Simulation summary

crystal  symmetry  case  functional  remark  result
hexagonal ScHfZr₆  P6̄m2  -  GGA-PBEsol  -  electronic density of states near the Fermi level (within about 0.4 eV) 0.977 states/eV per atom
tetragonal Cu₃AsSe₄  I4̄2m  Fe_As, 1 in 4  GGA-PBEsol  -  electronic density of states near the Fermi level (within about 0.4 eV) 0.456 states/eV per atom; spin polarisation of the electronic states near the Fermi level 2.38 %; total spin magnetic moment of the cell 2.571 μB; maximum atom-resolved spin moment 2.700 μB
monoclinic Hf₃Zr₂C₂N₃  C2/m  -  HSE06  -  electronic density of states near the Fermi level (within about 0.4 eV) 0.188 states/eV per atom
hexagonal Ca₅Bi₃O₁₂  P6̄2m  -  r2SCAN-L  -  electronic density of states near the Fermi level (within about 0.4 eV) 0.151 states/eV per atom
monoclinic In₆Al₂N₅P₃  Cm  -  TASK  -  electronic density of states near the Fermi level (within about 0.4 eV) 0.019 states/eV per atom
tetragonal W₃S₂  I4/mmm  -  optB88-vdW  -  electronic density of states near the Fermi level (within about 0.4 eV) 0.732 states/eV per atom
tetragonal Ta₂Si  I4/mcm  -  optB86b-vdW  -  electronic density of states near the Fermi level (within about 0.4 eV) 0.595 states/eV per atom
TiCr2  Fd-3m  Ta substituting for Ti, 1 in 8  HISS  -  electronic density of states near the Fermi level (within about 0.4 eV) 0.344 states/eV per atom
B2 RuAl  Pm3̄m  Cu_Al, 1 in 16  r2SCAN+SOC  -  electronic density of states near the Fermi level (within about 0.4 eV) 0.778 states/eV per atom
sudovikovite (PtSe₂)  -  Mg_Pt, 16.7% Mg  HSE12s  -  electronic density of states near the Fermi level (within about 0.4 eV) 0.246 states/eV per atom
η-Ti₄Cu₂O  -  Cr_Ti (6-fold site), 1 in 16  GGA-PBEsol  -  electronic density of states near the Fermi level (within about 0.4 eV) 0.912 states/eV per atom; spin polarisation of the electronic states near the Fermi level -2.59 %; total spin magnetic moment of the cell 1.254 μB; maximum atom-resolved spin moment 0.466 μB
Pd2CuSn  P4/mmm  neutral Sn-on-Cu antisite, 32-atom cell  r²SCAN  -  electronic density of states near the Fermi level (within about 0.4 eV) 0.427 states/eV per atom
tetragonal Ca₂Pt₂Pd₂P₃  I4̄m2  Pd_P× (4-fold site), 36-atom cell  HSE06  -  electronic density of states near the Fermi level (within about 0.4 eV) 0.275 states/eV per atom
tetragonal Cu₃Zn  I4/mmm  Ga_Zn, 1 in 9  HSE06  -  electronic density of states near the Fermi level (within about 0.4 eV) 0.223 states/eV per atom
tetragonal Rh₂AuIn  P4/mmm  Ga_Au, 25% Ga  WC  -  electronic density of states near the Fermi level (within about 0.4 eV) 0.759 states/eV per atom
tetragonal MnPt₈  I4/mmm  Ni_Pt (next to 1 Mn and 11 Pt), 1 in 24  GGA-PBEsol  -  electronic density of states near the Fermi level (within about 0.4 eV) 1.172 states/eV per atom; spin polarisation of the electronic states near the Fermi level 18.95 %; maximum atom-resolved spin moment 3.583 μB
orthorhombic La₅Co₂Sn  Fmmm  Ru_Co, 1 in 8  GGA-PBEsol  -  electronic density of states near the Fermi level (within about 0.4 eV) 1.001 states/eV per atom
Sc3Cu2Zn3  P-62m  Hg substituting for Zn, 1 in 9  vdW-DF-C09  -  electronic density of states near the Fermi level (within about 0.4 eV) 0.802 states/eV per atom
trigonal Hf₃Ta₂S₃Se₇  P3m1  -  HSE06+D3(BJ)  -  electronic density of states near the Fermi level (within about 0.4 eV) 0.263 states/eV per atom
orthorhombic Ba₂Nb₁₃ZnO₁₈  Fmm2  -  HSE12s  -  electronic density of states near the Fermi level (within about 0.4 eV) 0.189 states/eV per atom
orthorhombic Rh₅Sn  Cmmm  -  HSEsol  -  electronic density of states near the Fermi level (within about 0.4 eV) 0.760 states/eV per atom
MgPd4As2  P1  neutral As-on-Mg antisite (12-fold site), 28-atom cell  HSE06  -  electronic density of states near the Fermi level (within about 0.4 eV) 0.313 states/eV per atom
RuRh7  Fm-3m  neutral Ru-on-Rh antisite (next to 12 Rh), 32-atom cell  HSE06  -  electronic density of states near the Fermi level (within about 0.4 eV) 0.928 states/eV per atom
Y3Bi2S  P-3m1  Mo substituting for Bi, 1 in 8  HSE06  -  electronic density of states near the Fermi level (within about 0.4 eV) 0.229 states/eV per atom
YTi6Sn4  R-3m  -  LDA  -  electronic density of states near the Fermi level (within about 0.4 eV) 1.259 states/eV per atom
Co2FeAl  Fm-3m  V substituting for Al, 12.5% V  r²SCAN  doubtful  electronic density of states near the Fermi level (within about 0.4 eV) 0.247 states/eV per atom; spin polarisation of the electronic states near the Fermi level 53.66 %; total spin magnetic moment of the cell 42 μB; maximum atom-resolved spin moment 2.973 μB
trigonal Fe₆Ga₂B  P31m  Fe_Ga×, 27-atom cell  GGA-PBEsol  -  electronic density of states near the Fermi level (within about 0.4 eV) 0.806 states/eV per atom; spin polarisation of the electronic states near the Fermi level -26.73 %; total spin magnetic moment of the cell 39.47 μB; maximum atom-resolved spin moment 2.350 μB
trigonal Nb₃CrAl₂C₂  P3m1  Zn_Al (15-fold site), 1 in 8  GGA-PBEsol  -  electronic density of states near the Fermi level (within about 0.4 eV) 0.469 states/eV per atom
monoclinic Yb₉Si₁₃Ge₂  Cm  middle pair  r²SCAN  doubtful  electronic density of states near the Fermi level (within about 0.4 eV) 3.804 states/eV per atom; defect pairing energy (negative when pairing is favourable) -0.029 eV
δ-WN  -  Ag_W, 1 in 18  r2SCAN-L  -  electronic density of states near the Fermi level (within about 0.4 eV) 0.404 states/eV per atom
trigonal Sr₉In₃O₂  P3̄m1  Ba_Sr (12-fold site), 1 in 18  GGA-PBEsol  -  electronic density of states near the Fermi level (within about 0.4 eV) 0.812 states/eV per atom
monoclinic SrMg₇Al₅  Cm  Va_Mg× (next to 5 Al, 8 Mg and 1 Sr), 26-atom cell  HSE06  -  electronic density of states near the Fermi level (within about 0.4 eV) 0.358 states/eV per atom